We ran HSE06-D3(BJ)//r2SCAN+rVV10 on tricarbonyl(trimethylenemethane)ruthenium adsorbed on a full inhibitor layer of hexafluoroacetylacetone (enol) (bound by Hhfac + NH2* → C5HO2F6* + NH3; 1.7 per nm²) on amorphous Si3N4 film surface with NH2 and NH site densities of 4.3 and 4.3 nm⁻², respectively (lateral cell area: 1.16 nm²) (remark: not checked against measurements; one patch of a glass that a learned potential made; the slab has a lower form) and found that its ΔE_ads for the molecularly adsorbed state (negative = stable) is -0.45 eV.